Calculations on the (11-20) surface of InGaTe2 (R-3m) (6.4 Å film) with BLYP (remark: doubtful: it includes the strain energy of another functional's geometry) yield an E_surf of -0.03 J m-2.
Calculations on a (101̄0) slab of Pt-Au compound PtAu (R3̄m) (5.7 Å thick film) with r²SCAN (remark: doubtful: it includes the strain energy of another functional's geometry) yield an E_surf of 1.44 J m-2.
Calculations on the (110) surface of rock-salt ScN (Fm-3m) (11.1 Å film) with PBE (remark: doubtful: it includes the strain energy of another functional's geometry) yield an E_surf of 2.74 J m-2.
With PBEsol, we obtain for the (100) surface of Ag5Cl3Br2 (Immm) (3.9 Å film) an E_surf of 0.16 J m-2.
Calculations on a (010) slab of chromium fluoride CrF₂ (P2₁/c) (11.6 Å thick film) with PET-OMat-S (machine-learned potential) yield an E_surf of 0.74 J m-2.
With LDA, we obtain for a (101̄1) slab of Rh-Co compound RhCo (R3̄m) (9.0 Å thick film) (remark: doubtful: it includes the strain energy of another functional's geometry) an E_surf of 2.68 J m-2.
Calculations on a (112̄0) slab of lanthanum scandium iron oxide La₂ScFeO₆ (P6̄m2) (7.6 Å thick film) with r2SCAN+rVV10 (remark: not the ground state; doubtful: it includes the strain energy of another functional's geometry) yield an E_surf of 0.85 J m-2.
With PBEsol, we obtain for the (110) surface of VNbN2 (Cmc21) (3.9 Å film) an E_surf of 3.02 J m-2.
Calculations on a (100) slab of gallium aluminum phosphide GaAlP₂ (P4̄m2) (17.3 Å thick film) with PET-OMat-S+D3(BJ) (machine-learned potential) yield an E_surf of 1.10 J m-2.
Calculations on a (0001) slab of molybdenum tin silicide MoSnSi (P3₂12) (7.0 Å thick film) with vdW-DF-cx (remark: doubtful: it includes the strain energy of another functional's geometry) yield an E_surf of 1.62 J m-2.
With PET-OMat-S (machine-learned potential), we obtain for CuPt-ordered Ga₂PAs(112̄0) (6.0 Å thick film) an E_surf of 0.66 J m-2.
With LDA, we obtain for 2H-AlP(101̄0) (16.7 Å thick film) an E_surf of 0.96 J m-2.
With PBEsol, we obtain for a (100) slab of calcium palladium phosphide CaPd₂P₂ (I4/mmm) (6.2 Å thick film) an E_surf of 1.11 J m-2.
Calculations on Cd₂STe(112̄0) (P3m1) (8.6 Å thick film) with LDA yield an E_surf of 0.29 J m-2.
Calculations on cubic CsO₄Cl(110) (8.6 Å thick film) with PBE (remark: doubtful: the cell's symmetry or starting geometry may have kept it from a lower structure) yield an E_surf of 0.12 J m-2.
With PET-MAD-S 1.6 (machine-learned potential), we obtain for Si₂CGe(100) (Pmn2₁) (9.9 Å thick film) an E_surf of 0.60 J m-2.
With WC, we obtain for In₂NP(112̄0) (P3m1) (9.5 Å thick film) (remark: doubtful: it includes the strain energy of another functional's geometry) an E_surf of 0.43 J m-2.
Calculations on BiSb₃Se₃Te₃(010) (Cm) (4.2 Å thick film) with PET-OMat-S (machine-learned potential) yield an E_surf of 0.14 J m-2.
With r²SCAN, we obtain for a (010) slab of aluminum niobium oxide AlNbO₄ (Pnc2) (11.5 Å thick film) (remark: doubtful: it includes the strain energy of another functional's geometry) an E_surf of 2.01 J m-2.
Calculations on hexagonal NbSi₂(0001) (10.9 Å thick film) with PET-OMat-S (machine-learned potential) yield an E_surf of 1.87 J m-2.
Calculations on a (100) slab of Nb-Mo compound NbMo (Cmmm) (9.7 Å thick film) with PET-MAD-S 1.6 (machine-learned potential) yield an E_surf of 2.94 J m-2.
Calculations on a (100) slab of Ti-Au compound TiAu₃ (I4/mmm) (8.5 Å thick film) with revPBE (remark: doubtful: it includes the strain energy of another functional's geometry) yield an E_surf of 1.00 J m-2.
Calculations on a (110) slab of scandium aluminum nitride Sc₄AlN₅ (I4/mmm) (6.6 Å thick film) with PBEsol yield an E_surf of 1.24 J m-2.
With PBEsol, we obtain for CoPtO₂ delafossite(112̄0) (4.2 Å thick film) an E_surf of 1.97 J m-2.
Calculations on a (100) slab of niobium tungsten silicide NbWSi₄ (C2/m) (12.1 Å thick film) with rev-vdW-DF2 (remark: doubtful: it includes the strain energy of another functional's geometry) yield an E_surf of 2.27 J m-2.
With PET-OMat-S (machine-learned potential), we obtain for NaCl-type LaTe(001) (16.2 Å thick film) an E_surf of 0.33 J m-2.
Calculations on the (100) surface of NiB (Cmcm) (4.3 Å film) with PBE (remark: doubtful: it includes the strain energy of another functional's geometry) yield an E_surf of 2.45 J m-2.
Calculations on a (100) slab of matlockite (PbFCl) (4.1 Å thick film) with PBE+SOC yield an E_surf of 0.12 J m-2.
Calculations on the (110) surface of V2MoRu (Fm-3m) (4.2 Å film) with r²SCAN yield an E_surf of 2.88 J m-2.
Calculations on a (110) slab of Sc-Ag-Al compound ScAg₂Al (Fm3̄m) (6.9 Å thick film) with MACE-MPA-0 (machine-learned potential) yield an E_surf of 1.11 J m-2.
With PBE, we obtain for Al₂GaPAs₂(010) (Imm2) (12.0 Å thick film) an E_surf of 0.73 J m-2.
With r²SCAN, we obtain for the (111) surface of Ru (Fm-3m) (13.2 Å film) (remark: doubtful: it includes the strain energy of another functional's geometry) an E_surf of 2.52 J m-2.